Computed values

Y2CuPd in No. 225 was studied in PET-MAD-S 1.6 (machine-learned potential), where its polycrystalline longitudinal sound velocity equals 4.203 km s⁻¹, its speed of sound (shear waves, polycrystal) equals 2.166 km s⁻¹ and its elastic Debye temperature θD equals 261.4 K.